DFT results

[DD-r2SCAN] alpha-quartz SiO2 (P3221), P on Si's site next to interstitial H, net spin 1 μB at charge +1 and 0 μB at charge 0, in a metastable form at charge 0 (remark: it has rearranged away from the named sites; one charge is never the lowest (negative U); one vibration describes it poorly; such barriers missed their lab check, and real ones can be far lower): non-radiative electron-capture barrier by Marcus theory, starting from charge state +1 = 1.90 eV, ΔE_b for h⁺ capture (Marcus), initial charge state 0 = 0.76 eV
[HSE06 hybrid DFT] monoclinic hafnia (P21/c), Sr incorporated on the Hf sublattice paired with an interstitial Li atom, M_tot = 1 μ_B at q = 0, M_tot = 0 μ_B at q = -1, metastable state at q = -1 (remark: one charge is never the lowest (negative U); from an extrapolated curve; such barriers missed their lab check, and real ones can be far lower): non-radiative electron-capture barrier by Marcus theory, starting from charge state 0 = 1.78 eV